{"formula": "gas-phase reaction MoH2Cp2 + cyclo[OSiH2OSiH2OSiH2OSiH2] → MoH(OSiH2OSiH2OSiH2OSiH3)Cp2", "case": "second reactant: a molecular model of a siloxane ring of four Si; surface modeled: silica", "xc": "ωB97X-D3(BJ)", "Mo-H distance (reacting bond in the first reactant) [Å]": 1.67, "Mo-H Mayer bond order (reacting bond in the first reactant)": 0.84, "Hirshfeld charge on the Mo in the first reactant [e]": 0.35, "Si-O distance (reacting bond in the second reactant) [Å]": 1.63, "Si-O Mayer bond order (reacting bond in the second reactant)": 1.12, "Hirshfeld charge on the Si at the reaction site in the second reactant [e]": 0.5}